First-principles data

Compound & Space group & System & Functional & Remark & Result & measured \\
\hline
WC & No. 186 & +1.2% biaxial strain parallel to (0001) & LDA & - & density of states within about 0.2 eV of the Fermi level 0.450 states/eV per atom; energy relative to the unstrained cell 6.283 meV/atom; mean in-plane stress, positive in tension 7.708 GPa & - \\
Al6SiGe & P-6m2 & -1.5% uniaxial strain along [1-100] & LAK & doubtful: the k-mesh, or the interpolation on it, may be too coarse & density of states within about 0.2 eV of the Fermi level 0.435 states/eV per atom & - \\
NiPb$_3$P$_4$ & No. 121 & +1% biaxial strain parallel to (100) & LDA & - & density of states within about 0.2 eV of the Fermi level 0.190 states/eV per atom; energy relative to the unstrained cell 1.156 meV/atom; mean in-plane stress, positive in tension 0.789 GPa & - \\
MnCoS & No. 216 & under 6 GPa & LDA & - & density of states within about 0.2 eV of the Fermi level 0.581 states/eV per atom; mean Fermi velocity 2.632 10⁵ m/s; spin polarisation near the Fermi level 97.23 %; largest spin moment on one atom 3.015 μB & - \\
fcc Ti & - & - & PBEsol & - & density of states within about 0.2 eV of the Fermi level 1.653 states/eV per atom; mean Fermi velocity 3.555 10⁵ m/s; shear modulus (Hill average) 36.85 GPa; Young's modulus (Hill average) 99.79 GPa; energy relative to the hcp structure 56.48 meV/atom; Poisson's ratio (Hill average) 0.354 & Ti (P63/mmc): Young's modulus = 110 GPa (approximate); Ti (hcp, P63/mmc): Poisson's ratio = 0.34; Ti (α, P63/mmc): shear modulus = 45.6 GPa \\
TiP & No. 194 & - & RPBE & doubtful: the average over energy may be far from the value at the Fermi level itself, and can even change the other way & density of states within about 0.2 eV of the Fermi level 0.404 states/eV per atom & - \\
Cr3C2N & P-62m & +1.6% biaxial strain in the (0001) plane & PBE & doubtful & density of states within about 0.2 eV of the Fermi level 0.404 states/eV per atom; energy relative to the unstrained cell 8.679 meV/atom; mean in-plane stress, positive in tension 10.97 GPa & - \\
Ti$_2$NbTa$_2$C$_5$ & No. 160 & - & PBEsol & - & density of states within about 0.2 eV of the Fermi level 0.303 states/eV per atom & - \\